According to RPBE, Cd4TeS3 [P-43m] has a shear modulus (Hill average) of 13.31 GPa, a Young's modulus (Hill average) of 36.12 GPa, an energy of mixing from CdTe and CdS in the F-43m structure of 31.97 meV/atom, a Poisson's ratio (Hill average) of 0.357, a longitudinal speed of sound in a polycrystal of 3.563 km/s and a transverse speed of sound in a polycrystal of 1.682 km/s. At the rigid-ion Morse (force field) level, cubic BaO3Ti [Pm-3m, #221] shows a shear modulus (Hill average) of 87.75 GPa, a Young's modulus (Hill average) of 223.2 GPa, an elastic constant C11 of 227.4 GPa, an elastic constant C12 of 130.5 GPa, an elastic constant C44 of 130.5 GPa and a Poisson's ratio (Hill average) of 0.272. Experimentally, it has a Young's modulus of 120 GPa (cubic, ceramic, above Tc), a C11 of 214 GPa (cubic), a C12 of 140 GPa (cubic) and a C44 of 119 GPa (cubic). Experimentally, BaO3Ti (P4mm) has a Poisson's ratio of 0.3 (ceramic, approximate value). Experimentally, BaO3Ti (tetragonal, P4mm) has a shear modulus of 67 GPa (polycrystal, 293 K, isotropic average from single-crystal data).